First-principles data

VB2O4 in C2/c, #15 by r2SCAN+U -> free path beyond which half of the heat is carried at 300 K by the Boltzmann equation in r2SCAN+U 85.5 nm, share of the heat-carrying phonons' scattering that is by four-phonon collisions at 300 K by the Boltzmann equation in r2SCAN+U 2.2 %
Al2(CN2)C in P-4m2, #115 by DFT-r2SCAN -> bulk modulus 128 GPa